Calculated properties

HLE17 run on Ag3Sn in Imm2, No. 44 finished: D(E) averaged from about 0.2 eV below to about 0.2 eV above E_F = 0.317 states/eV per atom, mean carrier speed at the Fermi energy = 9.600 10⁵ m/s
DFT-LDA run on (100) V2Co2Zn surface in P4/mbm, No. 127, thickness t = 10.1 Å finished: D(E) averaged from about 0.2 eV below to about 0.2 eV above E_F = 1.117 states/eV per atom, DOS spin polarization near E_F = 14.38 %, largest local spin magnetic moment μ_spin = 1.313 μB
GGA-PBEsol run on FeIrB, film with its surfaces parallel to the (100) planes, around 8 Å in thickness, indices relative to the ordered structure's axes finished: D(E) averaged from about 0.2 eV below to about 0.2 eV above E_F = 0.641 states/eV per atom, DOS spin polarization near E_F = -41.03 %, largest local spin magnetic moment μ_spin = 2.708 μB
HSE06 hybrid DFT run on Mg2La3In in P4/mmm, (110) surface, 11.0 Å film finished: D(E) averaged from about 0.2 eV below to about 0.2 eV above E_F = 0.821 states/eV per atom
DFT-LDA run on Ta2Nb5, (0001) film, about 13 Å thick ({111} on the underlying cubic axes), with Mo for the outermost Ta finished: D(E) averaged from about 0.2 eV below to about 0.2 eV above E_F = 1.153 states/eV per atom
DFT-LDA run on (001) TaVSi surface in Pnma, No. 62, thickness t = 7.8 Å finished: D(E) averaged from about 0.2 eV below to about 0.2 eV above E_F = 0.714 states/eV per atom
HSE06 hybrid DFT run on (100) RbK2PtO4 surface in I-4m2, No. 119, thickness t = 6.3 Å finished: D(E) averaged from about 0.2 eV below to about 0.2 eV above E_F = 0.679 states/eV per atom
HSE06 hybrid DFT run on CaLaSe2 in I41/amd, (001) surface, 11.9 Å film (remark: doubtful: the k-mesh, or the interpolation on it, may be too coarse) finished: D(E) averaged from about 0.2 eV below to about 0.2 eV above E_F = 0.266 states/eV per atom
r2SCAN meta-GGA run on (100) TiTaSb surface in I4/mmm, No. 139, thickness t = 8.0 Å finished: D(E) averaged from about 0.2 eV below to about 0.2 eV above E_F = 0.803 states/eV per atom
DFT-LDA run on YWO4 in C2/c, (010) surface, 5.5 Å film (remark: doubtful: the cell's symmetry or starting geometry may have kept it from a lower structure) finished: D(E) averaged from about 0.2 eV below to about 0.2 eV above E_F = 0.784 states/eV per atom
GGA-PBEsol run on MnAu3 in P63/mmc, (0001) surface, 11.7 Å film (remark: not the ground state) finished: D(E) averaged from about 0.2 eV below to about 0.2 eV above E_F = 0.418 states/eV per atom, largest local spin magnetic moment μ_spin = 4.250 μB
r2SCAN meta-GGA run on Na in Im-3m, No. 229 finished: D(E) averaged from about 0.2 eV below to about 0.2 eV above E_F = 0.442 states/eV per atom, mean carrier speed at the Fermi energy = 11.21 10⁵ m/s
r2SCAN meta-GGA run on (010) SrCuMnTe3 surface in P2_1/m, No. 11, thickness t = 8.3 Å finished: D(E) averaged from about 0.2 eV below to about 0.2 eV above E_F = 0.318 states/eV per atom, DOS spin polarization near E_F = 96.14 %, largest local spin magnetic moment μ_spin = 4.242 μB
GGA-PBEsol run on La2ScGe2, film with its surfaces parallel to the (100) planes, around 8 Å in thickness, indices relative to the ordered structure's axes finished: D(E) averaged from about 0.2 eV below to about 0.2 eV above E_F = 1.286 states/eV per atom
HSE06 hybrid DFT run on MoIr3Al2 in P4/mmm, (110) surface, 10.2 Å film finished: D(E) averaged from about 0.2 eV below to about 0.2 eV above E_F = 0.424 states/eV per atom
BLYP run on Ba2InO4 in I4/mmm finished: D(E) averaged from about 0.2 eV below to about 0.2 eV above E_F = 1.185 states/eV per atom
DFT-LDA run on Nb3C2 in R-3c, (0001) surface, 15.0 Å film finished: D(E) averaged from about 0.2 eV below to about 0.2 eV above E_F = 0.502 states/eV per atom
vdW-DF-cx run on Zr3ZnN in Cmcm, No. 63 finished: D(E) averaged from about 0.2 eV below to about 0.2 eV above E_F = 0.674 states/eV per atom
r2SCAN meta-GGA run on (110) CaScZnGa surface in F-43m, No. 216, thickness t = 12.2 Å finished: D(E) averaged from about 0.2 eV below to about 0.2 eV above E_F = 0.484 states/eV per atom
r2SCAN meta-GGA run on Pd2Al, film with its surfaces parallel to the (001) planes, thickness ~15 Å, Au replacing the outermost Pd atoms (remark: doubtful) finished: D(E) averaged from about 0.2 eV below to about 0.2 eV above E_F = 0.336 states/eV per atom
GGA-PBEsol run on Zr2AuZn in P4/mmm finished: D(E) averaged from about 0.2 eV below to about 0.2 eV above E_F = 0.973 states/eV per atom, mean carrier speed at the Fermi energy = 3.558 10⁵ m/s, G_VRH = 33.05 GPa, Young's modulus E in the Hill approximation = 91.07 GPa, elastic modulus C11 = 133.8 GPa, elastic modulus C12 = 108.7 GPa
r2SCAN meta-GGA run on (001) B1 AmP surface, thickness t = 11.3 Å finished: D(E) averaged from about 0.2 eV below to about 0.2 eV above E_F = 1.526 states/eV per atom, DOS spin polarization near E_F = 99.60 %, largest local spin magnetic moment μ_spin = 6.263 μB
optB88-vdW run on (110) V3Rh2Pt surface in P4/mmm, No. 123, thickness t = 5.7 Å finished: D(E) averaged from about 0.2 eV below to about 0.2 eV above E_F = 1.226 states/eV per atom
GGA-PBEsol run on (100) ZrTaC2 surface in P4/nmm, No. 129, thickness t = 9.6 Å (remark: doubtful) finished: D(E) averaged from about 0.2 eV below to about 0.2 eV above E_F = 0.406 states/eV per atom
GGA-PBEsol run on MgLaAg2 in P63/mmc, (10-10) surface, 4.2 Å film finished: D(E) averaged from about 0.2 eV below to about 0.2 eV above E_F = 0.931 states/eV per atom
HSE12 run on CrNi5 in P4/mmm, No. 123 finished: D(E) averaged from about 0.2 eV below to about 0.2 eV above E_F = 0.323 states/eV per atom, DOS spin polarization near E_F = -36.06 %, largest local spin magnetic moment μ_spin = 3.002 μB
GGA-PBEsol run on (11-20) Zr2Pd3NiAl2 surface in P3m1, No. 156, thickness t = 10.5 Å finished: D(E) averaged from about 0.2 eV below to about 0.2 eV above E_F = 0.681 states/eV per atom
TASK run on HfRuGa in P-62m, No. 189 finished: D(E) averaged from about 0.2 eV below to about 0.2 eV above E_F = 0.243 states/eV per atom
GGA-PBEsol run on PdAl4Si in I41/amd, (110) surface, 6.3 Å film finished: D(E) averaged from about 0.2 eV below to about 0.2 eV above E_F = 0.369 states/eV per atom
HSE06 hybrid DFT run on (100) Au7CuAl2 surface in I4/mmm, No. 139, thickness t = 6.2 Å (remark: doubtful) finished: D(E) averaged from about 0.2 eV below to about 0.2 eV above E_F = 0.299 states/eV per atom
r2SCAN meta-GGA run on (100) ThCr2Si2-type TbIr2Si2 surface, thickness t = 8.1 Å finished: D(E) averaged from about 0.2 eV below to about 0.2 eV above E_F = 0.670 states/eV per atom, DOS spin polarization near E_F = -10.16 %, largest local spin magnetic moment μ_spin = 5.844 μB
GGA-PBEsol run on Mg4Sn3 in Immm, (001) surface, 11.3 Å film finished: D(E) averaged from about 0.2 eV below to about 0.2 eV above E_F = 0.406 states/eV per atom